Simulation summary

According to a collision-limit estimate on ωB97M(2)//PBE0-D3(BJ), the gas-phase reaction RhCp(CO)(thf) → RhCp(thf) + CO (thf: tetrahydrofuran) (remark: not checked against measurements) has a log10 k∞ (s⁻¹), upper bound, 200 °C of -6.4, a log10 k∞ (s⁻¹), upper bound, 300 °C of -2.0 and a log10 k∞ (s⁻¹), upper bound, 400 °C of 1.1.

According to a collision-limit estimate on CCSD(T)//PBE0-D3(BJ), the gas-phase reaction Zr(OMe)4(py) → Zr(OMe)4 + pyridine (py: pyridine) (remark: not checked against measurements) has a log10 k∞ (s⁻¹), upper bound, 200 °C of 11.1 and a log10 k∞ (s⁻¹), upper bound, 300 °C of 12.3.

According to a collision-limit estimate on ωB97M(2)//PBE0-D3(BJ), the gas-phase reaction InCl2(NMe2) → InCl2 + NMe2 (remark: not checked against measurements) has a log10 k∞ (s⁻¹), upper bound, 200 °C of -7.1, a log10 k∞ (s⁻¹), upper bound, 300 °C of -2.4 and a log10 k∞ (s⁻¹), upper bound, 400 °C of 0.9.

At the a collision-limit estimate on ωB97M-V//PBE0-D3(BJ) level, the gas-phase reaction Ti(NMe2)3(dmp) → Ti(NMe2)3 + dmp (dmp: 3-dimethylaminopropyl) (remark: not checked against measurements; unsure, as CCSD(T) disagrees) shows a log10 k∞ (s⁻¹), upper bound, 200 °C of -7.3, a log10 k∞ (s⁻¹), upper bound, 300 °C of -2.2 and a log10 k∞ (s⁻¹), upper bound, 400 °C of 1.3.

At the a collision-limit estimate on CCSD(T)//PBE0-D3(BJ) level, the gas-phase reaction MoCl5(NMe3) → MoCl5 + NMe3 (remark: not checked against measurements) shows a log10 k∞ (s⁻¹), upper bound, 200 °C of 7.9, a log10 k∞ (s⁻¹), upper bound, 300 °C of 9.7 and a log10 k∞ (s⁻¹), upper bound, 400 °C of 11.0.

According to a collision-limit estimate on r2SCAN-D4//PBE0-D3(BJ), the gas-phase reaction AlH2(OEt) → AlH2 + OEt (remark: not checked against measurements) has a log10 k∞ (s⁻¹), upper bound, 200 °C of -31.4, a log10 k∞ (s⁻¹), upper bound, 300 °C of -22.7 and a log10 k∞ (s⁻¹), upper bound, 400 °C of -16.5.

According to a collision-limit estimate on ωB97M-V//PBE0-D3(BJ), the gas-phase reaction WOF4(AsH3) → WOF4 + AsH3 (remark: not checked against measurements) has a log10 k∞ (s⁻¹), upper bound, 200 °C of 12.3 and a log10 k∞ (s⁻¹), upper bound, 300 °C of 13.0.

According to a collision-limit estimate on PBE0-D3(BJ), the gas-phase reaction ScCl3(NCMe) → ScCl3 + MeCN (NCMe: acetonitrile) (remark: not checked against measurements) has a log10 k∞ (s⁻¹), upper bound, 200 °C of 2.7, a log10 k∞ (s⁻¹), upper bound, 300 °C of 5.2 and a log10 k∞ (s⁻¹), upper bound, 400 °C of 7.0.

At the a collision-limit estimate on ωB97M-V//PBE0-D3(BJ) level, the gas-phase reaction Zn(acac)2(NH3) → Zn(acac)2 + NH3 (acac: acetylacetonato) (remark: not checked against measurements; at the collision or kT/h limit) shows a log10 k∞ (s⁻¹), upper bound, 400 °C of 13.1.

According to a collision-limit estimate on CCSD(T)//PBE0-D3(BJ), the gas-phase reaction GeCl2(NCMe) → GeCl2 + MeCN (NCMe: acetonitrile) (remark: not checked against measurements; at the collision or kT/h limit) has a log10 k∞ (s⁻¹), upper bound, 400 °C of 13.1.

At the a collision-limit estimate on ωB97M-V//PBE0-D3(BJ) level, the gas-phase reaction Sc(EtCp)3 → Sc(EtCp)2 + EtCp (remark: not checked against measurements) shows a log10 k∞ (s⁻¹), upper bound, 200 °C of -11.5, a log10 k∞ (s⁻¹), upper bound, 300 °C of -5.8 and a log10 k∞ (s⁻¹), upper bound, 400 °C of -1.8.

According to a collision-limit estimate on PBE0-D3(BJ), the gas-phase reaction Mg(NHtBu)2 → Mg(NHtBu) + NHtBu (remark: not checked against measurements) has a log10 k∞ (s⁻¹), upper bound, 200 °C of -14.0, a log10 k∞ (s⁻¹), upper bound, 300 °C of -8.0 and a log10 k∞ (s⁻¹), upper bound, 400 °C of -3.9.

At the a collision-limit estimate on r2SCAN-D4//PBE0-D3(BJ) level, the gas-phase reaction Ge(nBu)Cl3 → GeCl3 + nBu (remark: not checked against measurements) shows a log10 k∞ (s⁻¹), upper bound, 200 °C of -11.7, a log10 k∞ (s⁻¹), upper bound, 300 °C of -6.1 and a log10 k∞ (s⁻¹), upper bound, 400 °C of -2.1.

At the a collision-limit estimate on ωB97M-V//PBE0-D3(BJ) level, the gas-phase reaction P(SiMe3)Cl2 → PCl2 + SiMe3 (remark: not checked against measurements) shows a log10 k∞ (s⁻¹), upper bound, 200 °C of -12.8, a log10 k∞ (s⁻¹), upper bound, 300 °C of -7.3 and a log10 k∞ (s⁻¹), upper bound, 400 °C of -3.4.

According to a collision-limit estimate on ωB97M-V//PBE0-D3(BJ), the gas-phase reaction SnMe3(NMe2) → SnMe2(NMe2) + Me (remark: not checked against measurements) has a log10 k∞ (s⁻¹), upper bound, 200 °C of -12.5, a log10 k∞ (s⁻¹), upper bound, 300 °C of -7.1 and a log10 k∞ (s⁻¹), upper bound, 400 °C of -3.3.

At the a collision-limit estimate on CCSD(T)//PBE0-D3(BJ) level, the gas-phase reaction Ru(allyl)2(CO)2 → Ru(allyl)2(CO) + CO (remark: not checked against measurements) shows a log10 k∞ (s⁻¹), upper bound, 200 °C of 1.1, a log10 k∞ (s⁻¹), upper bound, 300 °C of 4.1 and a log10 k∞ (s⁻¹), upper bound, 400 °C of 6.2.

According to a collision-limit estimate on ωB97M-V//PBE0-D3(BJ), the gas-phase reaction SiMe3(NSi2H6) → SiMe3 + NSi2H6 (NSi2H6: disilylamido) (remark: not checked against measurements) has a log10 k∞ (s⁻¹), upper bound, 200 °C of -34.2, a log10 k∞ (s⁻¹), upper bound, 300 °C of -24.8 and a log10 k∞ (s⁻¹), upper bound, 400 °C of -18.2.

At the a collision-limit estimate on ωB97M-V//PBE0-D3(BJ) level, the gas-phase reaction WCl5(NCO) → WCl5 + NCO (remark: not checked against measurements; spin-orbit coupling is treated only roughly) shows a log10 k∞ (s⁻¹), upper bound, 200 °C of -5.0, a log10 k∞ (s⁻¹), upper bound, 300 °C of -0.8 and a log10 k∞ (s⁻¹), upper bound, 400 °C of 2.1.

According to a collision-limit estimate on CCSD(T)//PBE0-D3(BJ), the gas-phase reaction BBr3(NHMe2) → BBr3 + HNMe2 (remark: not checked against measurements) has a log10 k∞ (s⁻¹), upper bound, 200 °C of 2.4, a log10 k∞ (s⁻¹), upper bound, 300 °C of 5.3 and a log10 k∞ (s⁻¹), upper bound, 400 °C of 7.3.

According to a collision-limit estimate on ωB97M-V//PBE0-D3(BJ), the gas-phase reaction ZrEt(OMe)3 → Zr(OMe)3 + Et (remark: not checked against measurements) has a log10 k∞ (s⁻¹), upper bound, 200 °C of -10.5, a log10 k∞ (s⁻¹), upper bound, 300 °C of -5.1 and a log10 k∞ (s⁻¹), upper bound, 400 °C of -1.4.

According to a collision-limit estimate on r2SCAN-D4//PBE0-D3(BJ), the gas-phase reaction PH2(NEtMe) → PH2 + NEtMe (remark: not checked against measurements) has a log10 k∞ (s⁻¹), upper bound, 200 °C of -7.8, a log10 k∞ (s⁻¹), upper bound, 300 °C of -3.1 and a log10 k∞ (s⁻¹), upper bound, 400 °C of 0.1.

According to a collision-limit estimate on r2SCAN-D4//PBE0-D3(BJ), the gas-phase reaction [Ga(NHMe)3]2 → 2 Ga(NHMe)3 (remark: not checked against measurements) has a log10 k∞ (s⁻¹), upper bound, 200 °C of 2.5, a log10 k∞ (s⁻¹), upper bound, 300 °C of 5.5 and a log10 k∞ (s⁻¹), upper bound, 400 °C of 7.7.

According to a collision-limit estimate on ωB97M(2)//PBE0-D3(BJ), the gas-phase reaction Rh(thd)(CO)2 → Rh(CO)2 + thd (thd: 2,2,6,6-tetramethyl-3,5-heptanedionato) (remark: not checked against measurements) has a log10 k∞ (s⁻¹), upper bound, 200 °C of -26.4, a log10 k∞ (s⁻¹), upper bound, 300 °C of -17.8 and a log10 k∞ (s⁻¹), upper bound, 400 °C of -11.8.

At the a collision-limit estimate on ωB97M(2)//PBE0-D3(BJ) level, the gas-phase reaction B(iPr)Cl2 → BCl2 + iPr (remark: not checked against measurements) shows a log10 k∞ (s⁻¹), upper bound, 200 °C of -27.0, a log10 k∞ (s⁻¹), upper bound, 300 °C of -18.9 and a log10 k∞ (s⁻¹), upper bound, 400 °C of -13.2.

At the a collision-limit estimate on ωB97M-V//PBE0-D3(BJ) level, the gas-phase reaction Ni(CO)3(CNMe) → Ni(CO)3 + CNMe (CNMe: methyl isocyanide) (remark: not checked against measurements; unsure, as CCSD(T) disagrees) shows a log10 k∞ (s⁻¹), upper bound, 200 °C of 5.4, a log10 k∞ (s⁻¹), upper bound, 300 °C of 7.5 and a log10 k∞ (s⁻¹), upper bound, 400 °C of 8.9.

At the a collision-limit estimate on r2SCAN-D4//PBE0-D3(BJ) level, the gas-phase reaction InMe2(NHEt) → InMe2 + NHEt (remark: not checked against measurements) shows a log10 k∞ (s⁻¹), upper bound, 200 °C of -10.1, a log10 k∞ (s⁻¹), upper bound, 300 °C of -5.0 and a log10 k∞ (s⁻¹), upper bound, 400 °C of -1.4.

According to a collision-limit estimate on ωB97M(2)//PBE0-D3(BJ), the gas-phase reaction MgFCl → MgCl + F (remark: not checked against measurements) has a log10 k∞ (s⁻¹), upper bound, 200 °C of -45.3, a log10 k∞ (s⁻¹), upper bound, 300 °C of -34.5 and a log10 k∞ (s⁻¹), upper bound, 400 °C of -26.9.

At the a collision-limit estimate on r2SCAN-D4//PBE0-D3(BJ) level, the gas-phase reaction [CdH2]2 → 2 CdH2 (remark: not checked against measurements; the dimer is a loose pair) shows a log10 k∞ (s⁻¹), upper bound, 200 °C of 11.3, a log10 k∞ (s⁻¹), upper bound, 300 °C of 11.8 and a log10 k∞ (s⁻¹), upper bound, 400 °C of 12.2.

At the a collision-limit estimate on r2SCAN-D4//PBE0-D3(BJ) level, the gas-phase reaction TiCp2(OiPr)2 → TiCp2(OiPr) + OiPr (remark: not checked against measurements) shows a log10 k∞ (s⁻¹), upper bound, 200 °C of -10.8, a log10 k∞ (s⁻¹), upper bound, 300 °C of -5.3 and a log10 k∞ (s⁻¹), upper bound, 400 °C of -1.4.

According to a collision-limit estimate on PBE0-D3(BJ), the gas-phase reaction MoFCl4 → MoCl4 + F (remark: not checked against measurements) has a log10 k∞ (s⁻¹), upper bound, 200 °C of -17.8, a log10 k∞ (s⁻¹), upper bound, 300 °C of -11.9 and a log10 k∞ (s⁻¹), upper bound, 400 °C of -7.7.

According to a collision-limit estimate on r2SCAN-D4//PBE0-D3(BJ), the gas-phase reaction [Sn(NEtMe)2]2 → 2 Sn(NEtMe)2 (remark: not checked against measurements) has a log10 k∞ (s⁻¹), upper bound, 200 °C of 7.3, a log10 k∞ (s⁻¹), upper bound, 300 °C of 9.5 and a log10 k∞ (s⁻¹), upper bound, 400 °C of 11.0.

According to a collision-limit estimate on ωB97M(2)//PBE0-D3(BJ), the gas-phase reaction Cu(hfac)(PH3) → Cu(hfac) + PH3 (hfac: hexafluoroacetylacetonato) (remark: not checked against measurements) has a log10 k∞ (s⁻¹), upper bound, 200 °C of -1.4, a log10 k∞ (s⁻¹), upper bound, 300 °C of 1.8 and a log10 k∞ (s⁻¹), upper bound, 400 °C of 4.0.